Computed values

| crystal | symmetry | case | method | remark | result |
|---|---|---|---|---|---|
| In4Ga2AlP7 | R3m, rhombohedral | Hg_In (site 3 of 4), sublattice concentration 1/12 | HSE06 | doubtful | calculated width of the largest electronic gap close to EF 1.226 eV |
| MgLaPd4In2 | R-3m, rhombohedral | (11-20) facet, film 9.1 angstroms in thickness | r²SCAN | - | E_surf 1.10 J m⁻² |
| Sc4AsSe4 | I4/m | - | r²SCAN | - | ΔEf -1.82 eV per atom |
| Sc5GeTe4 | I4/m | (100) surface, 4.6 Å film | HSE03 | - | calculated band gap 0.00 eV |
| Hf2TaRu | P4/mmm, tetragonal | Sc_Hf, sublattice concentration 1/16 | r2SCAN+SOC | - | electronic density of states near the Fermi level (within about 0.4 eV) 0.796 states/eV per atom |
| YScTl2Te4 | P2/m, monoclinic | neutral V_Te (next to 1 Sc, 3 Tl and 2 Y), 32-atom host supercell, chemical potentials taken from the elemental phases | OFR2 | doubtful: it includes the strain energy of another functional's geometry | defect formation enthalpy ΔHf 3.50 eV |
| FeCo2PtNi4 | Pmmm | neutral Ni vacancy (next to 4 Co, 4 Fe and 4 Ni), 32-atom cell | PBEsol | - | electronic density of states near the Fermi level (within about 0.4 eV) 1.167 states/eV per atom; spin polarization near the Fermi level -54.62 %; total spin moment ms of the cell 36.31 μB; maximum local spin moment 2.753 μB |
| B2NP | Pmc21, orthorhombic | (110) facet, film 5.0 angstroms in thickness | r²SCAN | - | electron affinity (EA) 3.06 eV |